First-principles data

[PBEsol] polar Pca2₁ phase of ZrO2 with 3.12 cat.% Be and compensating vacancies on 1.56% of O sites, 0 GPa, Zr31BeO63 quasirandom supercell, single configuration, single domain, 1-axis on the long axis, 3-axis on the polarization vector as defined from cubic fluorite (remark: not checked against measurements): piezoelectric constant e33 = -3.01 C/m², piezoelectric constant e31 = -1.09 C/m², piezoelectric constant e32 = -2.75 C/m², piezoelectric constant e15 = 0.30 C/m², piezoelectric constant e24 = 0.94 C/m²
[HSE06 on r2SCAN geometries] In-Ga-Zn oxide (amorphous, 1:2:1 metal atomic ratio), O atom (bonded to 1 In, 1 Ga and 2 Zn; 3.80 Å from the defect) at interstitial H (charge -1; as a hydroxyl; nearest metals Zn at 2.5 Å, Zn at 2.5 Å, Zn at 2.5 Å, Ga at 3.2 Å and Ga at 3.2 Å) (remark: such values missed their lab check; a learned potential made the glass; metals trap two of the electrons, and in HSE06 such forms are almost never as stable as charge +1; includes a lasting rearrangement of the glass): quadrupole coupling C_Q of ¹⁷O = -2.95 MHz
[scalar-relativistic PBE0] isolated neutral He–B atom pair, zero of energy at infinitely separated atoms, lowest electronic state obtained (remark: not checked against measurements): interaction energy (0.6 Å apart) = 23.76 eV, interaction energy (0.7 Å apart) = 13.67 eV, interaction energy (0.8 Å apart) = 8.330 eV, interaction energy (0.9 Å apart) = 5.493 eV, interaction energy (1 Å apart) = 3.768 eV, interaction energy (1.1 Å apart) = 2.737 eV
[r2SCAN+rVV10//rev-vdW-DF2] CH3C(CH2)CH3(ads) → CH3C(CH2)CH2(ads) + H(ads) on the W(110) surface (remark: the same calculation in rev-vdW-DF2 missed its lab check): activation barrier from the adsorbed reactant = 0.51 eV, energy of the transition state relative to the gas-phase reactant = -1.51 eV